Computed values

formula	system	method	remark	height h above the top non-H atom of the adsorbate-free slab [Å]
pristine rhodium (111) substrate	C atom (bonded to 3 H and C; one of 2 alike) of intact adsorbed Ru(EtCp)2, coverage 1.01 per nm²	r2SCAN+rVV10	partly dissociated, with a bond stretched by over 18%	3.7
pristine tantalum (110) substrate	F atom (in C4F2; bonded to C; F-C 1.35 Å) of reacted hexafluorobutadiene (split into 4 × F (on Ta) and C4F2 (on Ta)), coverage 0.81 per nm²	r2SCAN+rVV10	other products may be lower	3.2
OH/H-terminated Si(100)-(2×1) (one of each per dimer, all OH on the same side of the dimer row)	Cl atom (bonded to Sn; Cl-Sn 2.33 Å; one of 3 alike) of intact adsorbed SnCl4, coverage 0.85 per nm²	r2SCAN+rVV10	the surface is metastable, as it has a lower form; at best metastable, as a reacted form is lower	2.7
hydroxylated wurtzite ZnO(0001) surface with 5.6 OH per nm² in bridge sites	Cl atom (bonded to Al, and to Zn of the surface; Cl-Al 2.46 Å, Cl-surface Zn 2.63 Å) of intact adsorbed AlCl3, coverage 0.92 per nm²	r2SCAN+rVV10	the slab has an unscreened polarization field; partly dissociated, with a bond stretched by over 18%; at best metastable, as a reacted form is lower; a bond of the surface opens	1.5